* YCuZnAl (space group No. 160): r2SCAN volume 18.6 Å³ per atom